r2SCAN with semicore states gives an O atom (bonded to 1 In, 1 Ga and 2 Zn at 1.86 to 2.29 Å) in amorphous InGaZnO4 with a low mass density of 5.53 g cm⁻³ (pristine structure from quench run 5) (remark: such values missed their lab check; a learned potential made the glass) an oxygen-17 quadrupolar coupling C_Q of -3.15 MHz.